DFT results

Q: What does r2SCAN+SOC give for L12 Ni₃Ge (crystal structure from r2SCAN)?
A: The mean Fermi velocity is 1.82 ×10⁵ m/s.

Q: What does r2SCAN+SOC give for Zr₂Cd (I4/mmm, #139) (crystal structure from r2SCAN)?
A: The mean Fermi velocity is 4.56 ×10⁵ m/s.

Task: estimate the DFT (r2SCAN) result for BaNiO3-type BaTiSe₃ (crystal structure from r2SCAN) (remark: without dispersion, so weakly bound layers or chains may lie too far apart).
Answer: mean Fermi velocity 3.09 ×10⁵ m/s

Q: What does r2SCAN+SOC give for Heusler LuPd₂In (Fm3̄m, #225) (crystal structure from r2SCAN)?
A: The mean Fermi velocity is 8.07 ×10⁵ m/s.

Task: estimate the LAK result for Re₂N (P6₃/mmc, #194) (crystal structure from r2SCAN).
Answer: mean Fermi velocity 6.63 ×10⁵ m/s

Task: estimate the DFT (r2SCAN) result for LuZn₃ (Pnma, #62) (r2SCAN-relaxed structure, b < a < c).
Answer: mean Fermi velocity 5.79 ×10⁵ m/s

Q: What does hybrid DFT (HSE06) give for LaAg2In (Fm-3m) (r2SCAN structure) (remark: the lattice has imaginary phonons at 295 K in one or more functionals)?
A: The mean Fermi velocity is 7.66 ×10⁵ m/s.

Task: estimate the LAK result for Co₄SnSb₁₂ (Im3̄, #204) (crystal structure from r2SCAN).
Answer: mean Fermi velocity 5.08 ×10⁵ m/s

Task: estimate the r2SCAN+SOC result for D024 HfPt₃ (crystal structure from r2SCAN).
Answer: mean Fermi velocity 5.23 ×10⁵ m/s

Task: estimate the DFT (PBEsol) result for YIr2Si2 (I4/mmm) (r2SCAN structure).
Answer: mean Fermi velocity 6.42 ×10⁵ m/s

Q: What does DFT (r2SCAN) give for NbPtSi (Pnma, #62) (r2SCAN-relaxed structure, b < a < c)?
A: The mean Fermi velocity is 3.36 ×10⁵ m/s.

Task: estimate the hybrid DFT (HSE06) result for Y3Rh2Si3 (Cmcm) (r2SCAN structure, axes a < b < c).
Answer: mean Fermi velocity 3.43 ×10⁵ m/s